Formula	System	Theory	Remark	Result
CHOH* → COH* + H* on Si/Ti-terminated Ti5Si3(0001)	-	rev-vdW-DF2	not checked against measurements; the program warned about an electronic state	reaction energy at infinite separation of the adsorbed species -0.81 eV
bridged organosilica glass (SiCOH) with 25% CH2 and 75% O bridges (simulated as Si32C16O48H32)	reaction Si-C + H2O → Si-OH + H-C of one molecule with one Si-C bond, lowest identified by screening such bonds	r2SCAN+rVV10	this method missed its lab check on reaction energies; the glass is a bond-switching model	energy of reaction from the separated gas molecule and glass, negative when energetically favored -1.22 eV
a-HfO2 with an OH site density of 6.7 sites/nm²	reaction Ru(tmm)(CO)3 → Ru(tmm)(CO)2* + CO (Ru(tmm)(CO)3 = tricarbonyl(trimethylenemethane)ruthenium) at a full inhibitor layer of (dimethylamino)trimethylsilane (bound by SiMe3(NMe2) + H* → SiC3H9* + C2H7N; 2.5 per nm²), 1.19 nm² of surface per supercell	rev-vdW-DF2//r2SCAN+rVV10	not checked against measurements; one patch of a glass that a learned potential made	ΔE_rxn (separated reactants → adsorbed products) 2.03 eV
IrCl(CO)2* → IrCl(CO)* + CO* on Ir(111)	-	r2SCAN+rVV10//rev-vdW-DF2	this method puts whole depositions too far uphill	reaction energy at infinite separation of the adsorbed species -0.48 eV
RuOF4(ads) → RuF4(ads) + O(ads) on the Ru(0001) surface	-	optB88-vdW//rev-vdW-DF2	this method puts whole depositions too far uphill	reaction energy at infinite separation of the adsorbed species -0.83 eV
decomposition of surface-bound cyclo[CH(SiCl)CHCHCHCH] to surface cyclopentadienyl and surface SiCl on CoSi2(111) terminated by Si	-	r2SCAN+rVV10//rev-vdW-DF2	not checked against measurements	reaction energy at infinite separation of the adsorbed species -0.32 eV
a-SiO2 with an OH site density of 4.1 sites/nm²	reaction O-H* + HfCl4 → O-HfCl3* + HCl at a full inhibitor layer of bis(dimethylamino)dimethylsilane (bound by SiMe2(NMe2)2 + H* → SiC4H12N* + C2H7N; 2.1 per nm²), 1.45 nm² of surface per supercell	optB88-vdW//r2SCAN+rVV10	not checked against measurements; one patch of a glass that a learned potential made; the slab has a lower form	ΔE_rxn (separated reactants → adsorbed products) -0.81 eV; overall energy change of reaction from isolated reactants to isolated products -0.36 eV
the reaction Me-amd* + CH3OH* → HMe-amd* + CH3O* on Rh(111)	HMe-amd: N,N'-dimethylacetamidine, Me-amd: N,N'-dimethylacetamidinate	RPBE//rev-vdW-DF2	not checked against measurements	reaction energy at infinite separation of the adsorbed species 0.40 eV